Calculated properties

DFT-PBEsol run on wurtzite-kesterite ZnCu2SiS4, biaxially strained by +2.4% in the (100) plane, cell otherwise fixed finished: static dielectric constant κ = 10
DFT (LDA) run on Ga7AlN5As3 (P3m1), -1.5% biaxial strain in the (0001) plane finished: mean density of states in a window of roughly ±0.4 eV centred on EF = 0.103 states/eV per atom
WC run on V4CoAg (P4/mmm), on the lattice of Ti4CoAg finished: net magnetization = 0.6 Bohr magnetons per atom
DFT-HSE06 run on rhombohedral Al2In2As3Sb (R3m) finished: computed electronic band gap = 0.2 eV
DFT-r2SCAN run on tetragonal Al2RuNb (P4/mmm) finished: room-temperature resistivity = 17 μΩ·cm
SevenNet-l3i5 (machine-learned potential) run on MgZnSeTe (R3m), -1.6% biaxial strain in the (0001) plane finished: elastic strain energy = 4.315 meV/atom, mean in-plane stress (negative in compression) = -1.540 GPa
PET-OMat-S (machine-learned potential) run on tetragonal Sn2PtSrSi (I4mm) finished: E_form = -0.6 eV per atom
r²SCAN+rVV10 run on CaVBr5Cl (P1) finished: hole effective mass mh* harmonically averaged over directions = 5.096 m_0, maximum spin magnetic moment on a single atom = 1.070 μ_B
MS-B86bl run on tetragonal AlMn3Cr2 (P4/mmm), -1.5% isotropic strain within the (001) plane finished: V/N = 11 Å³/atom
DFT-PBEsol run on Cu2CdCl4 (P-42m), on the lattice of Cu2ZnCl4 (remark: doubtful) finished: mean clamped-ion dielectric constant = 4.549, polarization-averaged long-wavelength refractive index = 2.133
PBEsol+DMFT run on monoclinic NbZrCN (P21/m) finished: largest screened d-shell local moment in the paramagnetic phase = 0.101 μ_B, max. instantaneous d moment = 1.642 μ_B, mass enhancement factor = 1.060
DFT-HSE06 run on tetragonal Al3Cu3NbTa (P4mm), -3% isotropic strain within the (001) plane finished: lowest optical phonon frequency at Γ (imaginary shown as negative) = 111.0 1/cm
PET-OMAD-S (machine-learned potential) run on rhombohedral Ga5N2As2Sb (R3m) finished: Voigt–Reuss–Hill shear modulus = 29.62 GPa, VRH Young's modulus = 78.77 GPa, elastic constant C11 = 109.0 GPa, elastic constant C12 = 60.50 GPa, elastic constant C13 = 49.50 GPa, elastic constant C33 = 163.7 GPa
DFT-r2SCAN run on monoclinic Ca4SeS5 (Cm), same cell size and shape as Ba4SeS5 (remark: doubtful: a control may not isolate what it is meant to, or may not be quite as described) finished: mean clamped-ion dielectric constant = 5.113
BLYP run on tetragonal Ni2VSi2 (I4/mmm) finished: V/N = 13 Å³/atom
WC run on orthorhombic SnGe5 (Imm2) finished: V/N = 25 Å³/atom